Calculated properties

crystal & case & theory & remark & adsorption energy (negative if bound) [eV] \\
\hline
SiCl4 adsorbed on amorphous SiO2 with 4.1 OH per nm² & coverage 0.69 per nm², intact & r2SCAN+rVV10 & this method missed its lab check; one small patch, and a learned potential made the glass; the surface is metastable, as it has a lower form & -0.60 \\
tricarbonyl(2,3-dimethylbutadiene)ruthenium adsorbed on hydroxylated monoclinic HfO2(-111), with 2.3 terminal OH and 2.3 bridging OH per nm² & coverage 0.76 × 10¹⁴ cm⁻², molecular state & RPBE-D3//r2SCAN+rVV10 & not checked against measurements & -0.69 \\